According to r²SCAN+DMFT at 600 K with a fixed double counting, paramagnetic, Ti5Sn3O in P63/mcm has a charge gap of the paramagnetic DMFT solution of 0.0 eV, a m*/m_DFT from DMFT of 1.28, a DMFT Sommerfeld coefficient per mole of formula units of 16.4 mJ/(mol K²), an instantaneous local moment (DFT+DMFT) of 1.634 μB and a long-time μ_loc (DMFT) of 0.18 μB.
According to r²SCAN+rVV10, the (110) surface plane of Bi3SbO7 in #2 (remark: may be polar) has a surface energy γ of 0.9 J/m2.
At the r²SCAN+rVV10 level, In2GeTe in #122 shows a mean atomic volume of 32 Å^3/atom.
At the DFT-r2SCAN level, IrGe in #62 shows a ρ_calc of 14.05 g cm⁻³, an energy above the lowest-energy combination of other phases of -16 meV per atom, a cohesion energy of 5.82 eV/atom and a N(EF) of 0.52 per eV per atom.
According to harmonic phonons (r²SCAN, with PBEsol+U's Born charges), LiMnIrH6 in #216 has a r2SCAN frequency of the lowest optical mode at Γ (negative values denote imaginary frequencies) of -225 cm-1, a r2SCAN maximum zone-center phonon frequency without the nonanalytic correction of 2179 cm-1, a lowest phonon frequency at cell-doubling wave vectors from r2SCAN (negative values denote imaginary modes) of -185 cm-1, a max. imag. phonon freq. (r2SCAN, listed as negative, 0 if none) of -225 cm-1 and a highest lattice vibrational frequency from the r2SCAN meta-GGA of 2179 cm-1.
According to DFT-r2SCAN, tetragonal dimanganese boride has a modulus of rigidity (G) of 175 GPa and a Young's modulus of elasticity of 414 GPa.
According to PBEsol+DMFT at 600 K, Ba2BiIrO6 in #148 has a percentage of magnetic-ion-derived states at the poorer edge of the DMFT gap Eg, reported as 0 if Eg is zero or set by a wide band of 0.00 %.
According to DFT-r2SCAN, orthorhombic gadolinium scandate has an E_form of -3.8 eV/atom.
According to DFT-r2SCAN, the (0001) surface plane of FeTa4S8 in #194 has a WF of 4.5 eV.
According to DFT-r2SCAN, Li3Ga(BO3)2 in #2 has a compression modulus of 73 GPa.
According to DFT-r2SCAN, ordered CoGe0.5Si0.5 in #4 has a compression modulus of 209 GPa.
At the DFT-r2SCAN level, Mg8PdPt2 in #12 shows a modulus of rigidity (G) of 25 GPa and a Young's modulus of elasticity of 67 GPa.
According to r²SCAN, with a whole hole, PbGaO(BO3) in #62 (element: O, hole: whole) has an O K-edge energy at the first inflection point (full core hole) of 532.5 eV, an O K-edge first-peak energy with a full core hole of 534.6 eV, a full-core-hole (FCH) O 1s photoabsorption cross section at the lowest-energy peak of 1.046 Mb and an O K-edge XANES main peak position with a full core hole of 534.6 eV.
At the DFT-r2SCAN level, the (411) surface plane of La12Ni6Pb in #204 (spin polarisation off) shows a surface energy γ of 0.9 J/m2.
According to r²SCAN+rVV10, BaPd2Sn in #194 has an E_form of -0.7 eV/atom.
According to derived from diffusion Monte Carlo on cohesion (with LDA's fixed nodes) and from the RPA on formation and cohesion (on r²SCAN's orbitals), wurtzite-derived Mg2PN3 has an amount by which the random phase approximation underestimates the cohesive energy of 0.14 eV/atom.
At the DFT-r2SCAN level, FeCo5Ga2 in #123 shows a ρ_calc of 8.84 g cm⁻³, an energy above the lowest-energy combination of other phases of -3 meV per atom, a cohesion energy of 4.42 eV/atom and a N(EF) of 0.28 per eV per atom.
According to derived from DFT (r²SCAN), HgCd2Te3 in Cc has a band gap of the r2SCAN starting point for G0W0 of 0.58 eV.
According to the relaxation of a second structure type (r²SCAN), TlAgO2 in #166 has a DFT Eg(chalcopyrite) − Eg(original phase) of 0.00 eV and a relative volume change on going to the chalcopyrite phase of -1.2 %.
At the DFT-r2SCAN level, Co4AlGe3 in R3 shows a compression modulus of 177 GPa.
At the PBEsol+DMFT at 600 K with a fixed double counting, paramagnetic level, Ti2PdC in P63/mmc shows a charge gap of the paramagnetic DMFT solution of 0.0 eV, a m*/m_DFT from DMFT of 1.11, a DMFT Sommerfeld coefficient per mole of formula units of 9.4 mJ/(mol K²), an instantaneous local moment (DFT+DMFT) of 1.556 μB and a long-time μ_loc (DMFT) of 0.10 μB.
According to r²SCAN+rVV10, chalcopyrite magnesium silicon arsenide has an E_form of -0.4 eV/atom.
According to DFT-r2SCAN, the (100) surface of GdPdZn in Pnma has a WF of 2.8 eV.
At the r²SCAN+rVV10 level, ordered InSb0.5As0.5 in #115 shows a ρ_calc of 5.65 g cm⁻³, an energy above the lowest-energy combination of other phases of 23 meV per atom, a cohesion energy of 3.05 eV/atom and a N(EF) of 0.00 per eV per atom.